Simulation summary

Crystal; Space group; Case; Theory; Remark; Result
WGe2; I4/mmm; -; r²SCAN; -; "√⟨v_F²⟩ 5.21 10⁵ m/s; plasma energy along the a direction 2.64 eV; unscreened plasma frequency along b 2.64 eV; c-axis plasma energy ħω_p 3.39 eV"
CuAl4; I4/mmm; -; GGA-PBEsol; -; volume 14.9 Å³ per atom
SnO(210) surface; P2_13; -; r²SCAN; -; surface energy per unit area 0.48 J/m2
Bi4InS7; Cm; -; r2SCAN+rVV10; -; magnetic moment 0.00 μ_B/atom
Re2IrAl3Ge2(001) surface; P4mm; -; r²SCAN; -; surface energy per unit area 1.62 J/m2
Mo4C15O4N3Cl8; Amm2; -; r²SCAN; -; difference in %R between polarizations (λ = 633 nm) 69 points
MnPtGe; F-43m; -; r²SCAN; -; volume 17.5 Å³ per atom
Mg2Cu6Si3(010) surface; Ibam; -; r²SCAN; perhaps lowered by a distortion; surface energy per unit area 0.77 J/m2
CuSbTeSe; Pnma; -; HSE; -; computed VBM–CBM gap 0.94 eV
ordered Gd2W1.75Mo1.25O12; P1; -; HSE06, on the structure from r2SCAN; -; high-frequency dielectric constant 2.55
Sr3PbTe4; R-3m; temperature: 600, bands: hse06, doping: 21; Boltzmann transport at a constant relaxation time (r2SCAN's bands fitted to HSE06's, with spin-orbit coupling); -; "power factor S²σ at optimal electron doping at 600 K for a relaxation time of 10 fs 6.2 μW/(cm K²); (S²σ)_max for electron doping along the highest-PF axis (CRTA, τ = 10 fs, T = 600 K) 9.2 μW/(cm K²); n-type power factor anisotropy at 600 K (best-axis peak over worst-axis value at the same doping) 303.6; CRTA Seebeck coefficient α at a p-type doping level of 10²¹ cm⁻³ and 600 K 58 uV/K; conductivity mass for p-type doping of 10²¹ cm⁻³ at 600 K 1.84 m₀; hole complexity factor at 600 K and p = 10²¹ cm⁻³ 0.4"
Ta2VN3; P-62m; -; r2SCAN, with independent particles; -; "extinction coefficient k of the film at 193 nm 1.70; 193 nm refractive index (RI) of the film 2.54; film thickness required to reach an optical density of 3 at 193 nm 60 nm"
Li4Lu2HfPt9Be38; P3m1; -; r²SCAN; -; volume 10.1 Å³ per atom
MnGeO4; P2_1/c; -; r²SCAN; -; "density 5.71 g/cc; energy relative to the most stable decomposition products 6 meV per atom; atomization energy per atom 4.99 eV/atom"
Ag2AlBSe4; I-4; -; HSE; -; computed min. direct gap 2.42 eV
Cu7SnS8; F-43m; -; r²SCAN; -; enthalpy of formation -0.36 eV/atom
Cu3Sn; I4/mmm; -; r²SCAN; -; magnetic moment 0.00 μ_B/atom
Na2CdSnS4(010) surface; Pmn2_1; -; r2SCAN+rVV10; -; surface energy per unit area 0.30 J/m2
YNiC2(102) surface; Amm2; non-spin-polarized; r²SCAN; -; surface energy per unit area 1.66 J/m2
ScTa4C4; I4/m; -; linear response in r2SCAN; -; r2SCAN electron-phonon coupling strength 0.21
RaTiO3; R3m; -; r²SCAN; -; "density 7.68 g/cc; energy relative to the most stable decomposition products -15 meV per atom; atomization energy per atom 6.21 eV/atom"
SrZnSbH; R-3m; -; r²SCAN; -; magnetic moment 0.00 μ_B/atom
PbZnO2(010) surface; Pbca; -; r²SCAN; -; surface energy per unit area 0.40 J/m2
NaBi3S5; C2/m; -; r²SCAN; -; high-frequency dielectric constant 10.62